Calculated properties

Task: estimate the PET-OMAD-S+D3(BJ) (machine-learned potential) result for CdI2-type NiO2 (+0.8% axial strain in the [1-100] direction).
Answer: energy difference ΔE with respect to the unstrained lattice 0.542 meV per atom and tension-positive uniaxial stress 2.303 GPa

Task: estimate the TPSS result for HfV2SiC4 (P3m1) (at 16 GPa).
Answer: electronic density of states near the Fermi level (within about 0.2 eV) 0.607 states/eV per atom